| Formula | Symmetry | System | observed | Method | Remark | Result |
|---|---|---|---|---|---|---|
| ordered Ba0.5Ca0.5(100) | P4/nmm | thickness t = 11.7 Å | - | DFT (PBEsol) | - | specific surface energy 0.44 J/m^2 |
| Co2PtSi2 | - | (100) film, about 13 Å thick (on the ordered crystal's own axes) | - | hybrid DFT (HSE06) | - | DOS near E_F (about ±0.2 eV) 0.472 states/eV per atom |
| rhombohedral antimony telluride | R-3m | scandium at the antimony position (Sc_Sb), 1/14 substitution | undoped Sb2Te3 (tetradymite, R-3m): band gap = 0.3 eV (298 K) | r2SCAN0 | - | computed largest spacing between adjacent energy levels near the Fermi level 1.601 eV; computed energy separation between the highest filled and lowest empty states 1.601 eV |
| Mo2W6Cr | Immm | - | - | PET-OMat-S (machine-learned potential) | - | formation energy 0.03 eV atom⁻¹ |
| t-zirconia | - | ruthenium at the zirconium position (Ru_Zr), 1/16 substitution | - | PET-OMat-S (machine-learned potential) | - | ΔE_sub 8.66 eV |
| InAl2Sb3 | Pm | neutral aluminum-site vacancy (V_Al) (site 3 of 4), 24-atom simulation cell, with respect to the elemental phases | - | DFT (PBEsol) | doubtful | formation energy 2.13 eV |
| Mg3Hf2TaN6(100) | C2/m | thickness t = 19.9 Å | - | hybrid DFT (HSE06) | - | DOS near E_F (about ±0.2 eV) 0.129 states/eV per atom |
| Sn4SiGe3 | Pm | neutral Si-on-Ge antisite (next to 1 Si and 3 Sn), 32-atom cell, from the pure elements | - | AM05 | doubtful: it includes the strain energy of another functional's geometry | formation energy 0.15 eV |
| V2CAs2 | R-3m | free-standing 2D crystal, 2-layer stack | - | rVV10 | - | DOS near E_F (about ±0.2 eV) 0.738 states/eV per atom |
| ScV2B6(10-10) | P6/mmm | thickness t = 4.5 Å | - | DFT (r2SCAN) | - | WF 5.31 eV |
| ordered Hf0.5Ti0.5S2 | C2/m | free-standing 2D crystal, 1-layer | - | HSE06+D3 | - | computed smallest direct gap 1.286 eV |
| TaAl | P63/mmc | (10-10) surface, 12.6 Å film | - | hybrid DFT (HSE06) | doubtful: it includes the strain energy of another functional's geometry | specific surface energy 2.14 J/m^2 |
| Ni5AlSe2 | I4/mmm | sheet, 2 layers | - | HSE06+D3(BJ) | - | DOS near E_F (about ±0.2 eV) 0.269 states/eV per atom |
| Ag2GeO3 | Cmc21 | - | - | DFT (PBEsol) | - | atomic volume 13.9 A^3/atom |
| PdZn5 | Amm2 | (010) surface, 8.4 Å film | - | hybrid DFT (HSE06) | - | DOS near E_F (about ±0.2 eV) 0.261 states/eV per atom |
| rock-salt strontium polonide | - | - | - | DFT (PBEsol) | - | polycrystalline longitudinal sound velocity 2.993 km s⁻¹; speed of sound (shear waves, polycrystal) 1.726 km s⁻¹; Debye temperature (elastic) 168.8 K |
| Mg3Zn5S5Se3 | Pm | indium at the zinc position (In_Zn) (site 4 of 5), 1/10 substitution | - | BLYP | doubtful: it includes the strain energy of another functional's geometry | ΔE_sub 1.63 eV |
| Pt3Pd2Ga(010) | C2/m | thickness t = 8.4 Å | - | HISS | - | DOS near E_F (about ±0.2 eV) 0.578 states/eV per atom |
| Nb3B2 | P4/mbm | - | band gap = 0 eV (metallic, no gap) | hybrid DFT (HSE06) | - | computed band gap 0.00 eV |
| L12 Ni3Sn | Pm-3m | - | - | DFT-LDA | - | DOS near E_F (about ±0.4 eV) 0.817 states/eV per atom |
| MnIr3Al2 | P-3m1 | mercury at the aluminum position (Hg_Al), 1/12 substitution | - | hybrid DFT (HSE06) | doubtful: it includes the strain energy of another functional's geometry | ΔE_sub 4.08 eV |
| Cd2Hg2SeTe3 | Pm | manganese at the cadmium position (Mn_Cd) (next to 1 Se and 3 Te), 1/8 substitution | - | HSEsol | - | computed energy separation between the highest filled and lowest empty states 0.155 eV; total magnetization of the cell 5 Bohr magnetons; maximum local spin moment 4.522 Bohr magnetons |
| MgNb2C | Cm | - | - | HSE03 | - | atomic volume 15.8 A^3/atom |
| Ba3NiO4 | R-3c | - | - | TM | - | maximum local spin moment 1.316 Bohr magnetons |
| Sc2Pt3Al | R-3m | Hf substituting for Sc, 25% Hf | - | DFT (r2SCAN) | - | DOS near E_F (about ±0.4 eV) 0.525 states/eV per atom |
| BaAlGa3O7 | P6_3 | - | - | DFT (r2SCAN) | - | atomic volume 12.4 A^3/atom |
| SeS7 | P1 | - | - | MACE-MPA-0+D3(BJ) (machine-learned potential) | - | formation energy -0.07 eV atom⁻¹ |
| ZnSn2Bi | R3m | (11-20) surface, 6.5 Å film | - | DFT-LDA | doubtful | DOS near E_F (about ±0.2 eV) 0.352 states/eV per atom |
| MgSnP | - | film, in (10-11) orientation,, thickness ≈ 8 Å, indices referred to the ordered cell, Ge substituted for the outermost Sn | - | DFT (r2SCAN) | - | WF 4.21 eV |
| KSrRhH6 | F-43m | platinum at the rhodium position (Pt_Rh), 1/8 substitution | - | hybrid DFT (HSE06) | doubtful | total magnetization of the cell 0.250 Bohr magnetons; maximum local spin moment 0.027 Bohr magnetons |
| ordered PtS0.25Se1.75 | P3m1 | antimony at the platinum position (Sb_Pt) (site 4 of 4), 1/12 substitution | - | optB88-vdW | doubtful: it includes the strain energy of another functional's geometry | ΔE_sub 0.93 eV |
| ordered Mg0.75Cd0.25Se | P-43m | - | - | DFT-LDA | - | computed largest spacing between adjacent energy levels near the Fermi level 1.941 eV; computed energy separation between the highest filled and lowest empty states 1.941 eV |